* Fe₅Co₂Pd (space group I4̄m2), (001) plane strained biaxially by +0.5%: PBEsol out-of-plane strain ε⊥ for the (001) orientation -0.760 %